First-principles data

GGA-PBE run on K2S (space group Fm-3m) finished: softest optical mode frequency at q = 0 (negative if unstable) = 125.6 cm-1, ε∞ (isotropic average) = 3.098
HSE06 run on Ga1 In3 N6 Sc2 (space group Cm), under biaxial strain of +2.4% in the (001) plane finished: calculated minimum direct band gap = 2.246 eV
GGA-PBEsol run on C2 Si1 Ti1 (space group P6_3mc) (remark: without LO-TO splitting) finished: highest optical phonon frequency at Γ = 797 cm-1
PET-OMat-S (machine-learned potential) run on InBAsSb (space group R3m) finished: formation energy = 0.16 eV atom⁻¹
PET-MAD-S 1.6+D3(BJ) (machine-learned potential) run on Ga8As7P (space group P3m1), -2.4% biaxial strain in the (0001) plane finished: softest optical mode frequency at q = 0 (negative if unstable) = 31.30 cm-1
GGA-PBEsol run on VFe2Co (space group P4/mmm), -0.75% uniaxial strain along [100] (remark: doubtful) finished: calculated E_gap = 0.00 eV
GGA-PBEsol run on As1 Cs1 Mn1 (space group P4/nmm) finished: magnetization M = 0.00 Bohr magnetons per atom
GFN1-xTB (tight binding) run on ordered InP0.5As0.5 (space group P3m1) finished: compression modulus = 60 GPa